Calculated properties

Within r²SCAN, Mo₂RhCo (Pmmn) is found to have a ρ_calc of 10.76 g/cc, an average nearest-neighbour interatomic distance of 2.644 Å, a lattice constant a of 4.333 Å, a b-axis lattice constant of 5.342 Å, a c of 4.717 Å and a mean nearest-neighbour (NN) distance of cobalt for a coordination number of 12 of 2.678 Å.

YSc2Pd3 (P4/mmm) was studied in MACE-MPA-0 (machine-learned potential), where its V/N equals 19.3 Å^3/atom.

LaFeAl₃ (Pm3̄m) was studied in HSE06 (remark: doubtful: it includes the strain energy of another functional's geometry), where its heat of formation equals -0.24 eV per atom.

Within HSE06, Sc₂SbS (R3̄m) is found to have a calculated band gap E_g of 0.00 eV.

Nb₂IrPtSi₂ (P2₁/c) (2 + 2 superlattice) was studied in PBEsol, where its V/N equals 14.8 Å^3/atom.

Experiment gives Rb2MnCl4 (I4/mmm) an ordered moment of 4.4 μB (tetragonal, for Mn, 4.2 K). Within LDA, rubidium tetrachloromanganate(II) (I4/mmm) (remark: not the ground state) is found to have a max. atomic spin moment m_s of 4.284 μB, a magnetocrystalline anisotropy energy (MAE, easy axis positive) of -0.004 meV per atom, a magneto-crystalline anisotropy energy (MAE) per volume (positive values favour an easy axis) of -0.025 MJ/m³ and a m_L (most magnetic element) of 0.005 μB.

Within PBEsol, Mg₂Zn₂Cd₂S₄TeSe (Cm) (2 + 2 superlattice) is found to have a V/N of 24.2 Å^3/atom.

Within r²SCAN, CaPbCu₄O₆ (Pmm2) (1 + 1 superlattice) is found to have a V/N of 13.1 Å^3/atom.

Within r²SCAN+SOC, LiCu₃ (I4/mmm) is found to have a V/N of 11.6 Å^3/atom.

Within PBEsol, PbZr₃ (I4/mmm) is found to have a D(E) averaged from about 0.4 eV below to about 0.4 eV above E_F of 1.136 states/eV per atom.

NbVC₂ (Pmmm) (3 + 3 superlattice) was studied in rMS-RPBEl, where its calculated band gap E_g equals 0.00 eV.

Within LDA, YSiGe (P6/mmm) (1 + 1 superlattice) is found to have a D(E) averaged from about 0.4 eV below to about 0.4 eV above E_F of 0.477 states/eV per atom.